DFT results

Calculations on Ni on Zr's site in monoclinic ZrO2 (space group P21/c) (charge 0, spin 1, about C1 symmetry, nucleus: Zr with 7 O at 2.05 to 2.28 Å, 3.87 Å from the atom with the most spin) with r²SCAN on HSE06 geometries (remark: hardly checked against measurements for such a metal; a lower, rearranged state exists; the isotropic part is numerically unsure by about 3 MHz; the isotropic part lacks core polarization; in a test radical the isotropic part was over 25% off the all-electron value) yield an isotropic hyperfine parameter a for zirconium-91 of 4.93 MHz.